We ran r2SCAN+rVV10 on CuTa3S6 (space group P63/mcm) and found that its net magnetization is 0.00 μ_B/atom.
We ran r²SCAN on EuPdIn2 (space group Cmcm) and found that its net magnetization is 1.77 μ_B/atom.
We ran GGA-PBE on SrPtGe (space group Pnma) and found that its net magnetization is 0.00 μ_B/atom.
When Li3FeO4 (space group Cmmm) is calculated with r2SCAN+U, the net magnetization is 0.00 μ_B/atom.
We ran GGA-PBE on ThCuSn (space group I41md) and found that its net magnetization is 0.00 μ_B/atom.
When TiCr2H4 (space group I4/mmm) is calculated with r²SCAN, the net magnetization is 0.00 μ_B/atom.
When TlGaF4 (space group P4/mbm) is calculated with r²SCAN, the net magnetization is 0.00 μ_B/atom.
When HgPdF4 (space group P21/c) is calculated with r²SCAN, the net magnetization is 0.00 μ_B/atom.